Simulation summary

1. hexagonal BN, complex of an O-on-N substitution and an O-on-N substitution (O$_{\mathrm{N}}$–O$_{\mathrm{N}}$), at the measured lattice, charge -1, spin 1/2, about C1 symmetry, nucleus: B with 1 O at 1.40 Å and 2 N at 1.46 to 1.50 Å, 2.14 Å from the atom with the most spin: HSE06 (remark: in a test radical the isotropic part was over 25% off the all-electron value) smallest-magnitude principal value of the ¹¹B hyperfine tensor -0.99 MHz, principal ¹¹B hyperfine coupling constant with the second-largest absolute value -2.92 MHz, ¹¹B hyperfine tensor eigenvalue of largest magnitude 18.6 MHz, core contribution to A$_{iso}$(¹¹B) -9.63 MHz
2. periclase (MgO), complex of a B-on-Mg substitution and a Ti-on-Mg substitution (B$_{\mathrm{Mg}}$–Ti$_{\mathrm{Mg}}$), charge +2, spin 1/2, about C1 symmetry, nucleus: B with 3 O at 1.40 Å and 3 Mg at 2.43 Å, part of the defect, 3.67 Å from the atom with the most spin: HSE06 (remark: in a test radical the isotropic part was over 25% off the all-electron value) smallest-magnitude principal value of the ¹¹B hyperfine tensor -0.45 MHz, principal ¹¹B hyperfine coupling constant with the second-largest absolute value -0.50 MHz, ¹¹B hyperfine tensor eigenvalue of largest magnitude 1.03 MHz, core contribution to A$_{iso}$(¹¹B) 0.00 MHz
3. alpha-GaN, complex of an As-on-N substitution and a B-on-Ga substitution (As$_{\mathrm{N}}$–B$_{\mathrm{Ga}}$), charge +1, spin 1/2, about Cs symmetry, nucleus: B with 3 N at 1.57 Å and 1 As at 2.22 Å, part of the defect, 2.22 Å from the atom with the most spin: HSE06 (remark: in a test radical the isotropic part was over 25% off the all-electron value) smallest-magnitude principal value of the ¹¹B hyperfine tensor -7.40 MHz, principal ¹¹B hyperfine coupling constant with the second-largest absolute value -23.5 MHz, ¹¹B hyperfine tensor eigenvalue of largest magnitude -23.5 MHz, core contribution to A$_{iso}$(¹¹B) -4.21 MHz
4. HfSiO4 in I41/amd, B on Si's site next to F on O's site, charge +1, spin 1/2, about Cs symmetry, nucleus: B with 3 O at 1.35 to 1.43 Å, part of the defect, 1.43 Å from the atom with the most spin: HSE06 (remark: in a test radical the isotropic part was over 25% off the all-electron value) smallest-magnitude principal value of the ¹¹B hyperfine tensor -19.3 MHz, principal ¹¹B hyperfine coupling constant with the second-largest absolute value -30.3 MHz, ¹¹B hyperfine tensor eigenvalue of largest magnitude -34.7 MHz, core contribution to A$_{iso}$(¹¹B) 2.24 MHz